Calculated properties

crystal & space group & case & method & remark & result \\
\hline
Al1 Sc1 Zn2 & P4/mmm & fixed ScZn₂Ga cell & PBEsol & - & N(E) within ~0.2 eV of E_F 0.619 states/eV per atom; average Fermi velocity 5.324 10⁵ m/s; polarization-averaged intraband plasma energy 6.069 eV; bare in-plane plasma frequency ω_p,ab 6.040 eV; intraband plasma energy for polarisation parallel to the c axis 6.128 eV; product of resistivity and electron mean free path, averaged over directions 8.814 10⁻¹⁶ Ω m² \\
Ge1 Sb4 Si1 Zn2 & I4̄2m & - & PBEsol & - & N(E) within ~0.2 eV of E_F 0.101 states/eV per atom; G_H 27.33 GPa; isotropic Young's modulus in the Voigt–Reuss–Hill (VRH) scheme 70.25 GPa; stiffness matrix element C11 80.62 GPa; stiffness matrix element C12 41.15 GPa; stiffness matrix element C13 41.67 GPa \\
TiNbAl & P63/mmc & +2.4% shear strain between [11-20] and [1-100] & r²SCAN & - & N(E) within ~0.2 eV of E_F 0.425 states/eV per atom; E_strain 2.595 meV per atom; shear stress 2.050 GPa \\
As1 Au1 La1 & P3m1 & - & HISS+SOC & - & N(E) within ~0.2 eV of E_F 0.469 states/eV per atom; average Fermi velocity 4.965 10⁵ m/s \\
C1 Hf2 Zr2 & P3̄m1 & - & LDA & - & N(E) within ~0.2 eV of E_F 0.639 states/eV per atom \\
TaNi2Al & Fm-3m & +1% biaxial strain in the (001) plane, other dimensions held & r2SCAN+rVV10 & - & N(E) within ~0.2 eV of E_F 0.554 states/eV per atom; average Fermi velocity 3.829 10⁵ m/s; E_strain 3.526 meV per atom; average of the two in-plane principal stresses (tension taken as positive) 4.265 GPa \\
ZnRh2In & Fm-3m & - & r2SCAN+SOC & - & N(E) within ~0.2 eV of E_F 0.311 states/eV per atom; average Fermi velocity 6.977 10⁵ m/s \\
B19 NbPt & - & uniaxial [001] strain of -0.8% & r²SCAN & - & N(E) within ~0.2 eV of E_F 0.814 states/eV per atom; average Fermi velocity 4.278 10⁵ m/s; E_strain 1.049 meV per atom; σ (uniaxial, tension positive) -2.633 GPa \\
Ag3 Al5 & P6̄m2 & - & PBEsol & doubtful & N(E) within ~0.2 eV of E_F 0.338 states/eV per atom \\
In1 Nb6 Sn1 & Pm3̄ & uniaxial [001] strain of -1% & optB88-vdW & - & N(E) within ~0.2 eV of E_F 1.491 states/eV per atom \\
A15 Cr₃Pt & - & external pressure of 4.5 GPa & HSE06 & - & N(E) within ~0.2 eV of E_F 0.972 states/eV per atom \\
Ca2 Zn3 & Immm & - & LDA & - & N(E) within ~0.2 eV of E_F 0.550 states/eV per atom \\
C1 N3 Ta1 Zr3 & P4mm & - & PBEsol & - & N(E) within ~0.2 eV of E_F 0.318 states/eV per atom; G_H 167.9 GPa; isotropic Young's modulus in the Voigt–Reuss–Hill (VRH) scheme 419.3 GPa; stiffness matrix element C11 482.1 GPa; stiffness matrix element C12 236.0 GPa; stiffness matrix element C13 107.7 GPa \\
Ir1 Ni1 W2 & P4/mmm & fixed W₂IrRh cell & HSE06 & - & N(E) within ~0.2 eV of E_F 0.533 states/eV per atom; average Fermi velocity 6.221 10⁵ m/s \\
Ta1 Zr2 & P6/mmm & - & HSE06 & - & N(E) within ~0.2 eV of E_F 0.876 states/eV per atom; average Fermi velocity 4.323 10⁵ m/s; G_H 45.73 GPa; isotropic Young's modulus in the Voigt–Reuss–Hill (VRH) scheme 122.6 GPa; stiffness matrix element C11 183.9 GPa; stiffness matrix element C12 126.3 GPa \\
Bi1 Co1 S1 & Pmn2₁ & - & WC & - & N(E) within ~0.2 eV of E_F 0.398 states/eV per atom \\
Au1 Ge1 Sr1 Zn2 & I4mm & - & MS2 & - & N(E) within ~0.2 eV of E_F 0.309 states/eV per atom \\
Sn6SiC & P3m1 & +1.5% biaxial strain in the (0001) plane & r²SCAN & - & N(E) within ~0.2 eV of E_F 0.225 states/eV per atom; E_strain 3.990 meV per atom; average of the two in-plane principal stresses (tension taken as positive) 1.520 GPa \\
AuAl & P213 & on the lattice of PtAl & r2SCAN+SOC & - & N(E) within ~0.2 eV of E_F 0.163 states/eV per atom \\
Pt2Mo-type VNi2 & Immm & - & LDA & - & N(E) within ~0.2 eV of E_F 0.821 states/eV per atom; average Fermi velocity 3.663 10⁵ m/s \\
In1 Ta3 & P4/mmm & uniaxial [001] strain of +0.8% & r²SCAN & - & N(E) within ~0.2 eV of E_F 0.522 states/eV per atom; average Fermi velocity 4.036 10⁵ m/s; polarization-averaged intraband plasma energy 3.912 eV; bare in-plane plasma frequency ω_p,ab 4.331 eV; intraband plasma energy for polarisation parallel to the c axis 2.896 eV; product of resistivity and electron mean free path, averaged over directions 16.45 10⁻¹⁶ Ω m² \\
Nb3 Ta1 & P4/nmm & fixed TaW₃ cell & HSE06 & - & N(E) within ~0.2 eV of E_F 1.115 states/eV per atom \\
Ir1 Mo1 Rh1 W1 & Pmmm & - & TM & - & N(E) within ~0.2 eV of E_F 0.488 states/eV per atom; average Fermi velocity 7.004 10⁵ m/s \\
Mo2PtNi & I4/mmm & - & SCAN & - & N(E) within ~0.2 eV of E_F 0.923 states/eV per atom; average Fermi velocity 3.636 10⁵ m/s \\
Sr2PdAuN & P4/mmm & on the lattice of Sr2PdCuN & MS-B86bl & - & N(E) within ~0.2 eV of E_F 0.316 states/eV per atom \\
ZrTiCo2Cu2In2 & P-4m2 & - & MVS & - & N(E) within ~0.2 eV of E_F 0.892 states/eV per atom \\
Pt1 Ti2 W1 & P4/mmm & - & PBEsol & - & N(E) within ~0.2 eV of E_F 0.616 states/eV per atom; average Fermi velocity 3.976 10⁵ m/s; G_H 87.51 GPa; isotropic Young's modulus in the Voigt–Reuss–Hill (VRH) scheme 231.5 GPa; stiffness matrix element C11 321.6 GPa; stiffness matrix element C12 157.6 GPa \\
epsilon-Cu3Sn & Pmmn & -3.6% biaxial strain in the (010) plane & HSE06 & - & N(E) within ~0.2 eV of E_F 0.198 states/eV per atom; average of the two in-plane principal stresses (tension taken as positive) -3.980 GPa \\
C1 Ge3 & R3̄m & - & rVV10 & - & N(E) within ~0.2 eV of E_F 0.125 states/eV per atom \\
ZrAuCl6 & P-1 & - & r2SCAN+D3(BJ) & - & N(E) within ~0.2 eV of E_F 0.565 states/eV per atom \\
WNi2 & Immm & -1% biaxial strain in the (001) plane & HSE06 & - & N(E) within ~0.2 eV of E_F 0.385 states/eV per atom; average Fermi velocity 6.309 10⁵ m/s; E_strain 4.097 meV per atom; average of the two in-plane principal stresses (tension taken as positive) -5.506 GPa \\
MoSi2-type Ti2Pd & I4/mmm & - & BEEF-vdW & - & N(E) within ~0.2 eV of E_F 0.695 states/eV per atom; average Fermi velocity 3.838 10⁵ m/s \\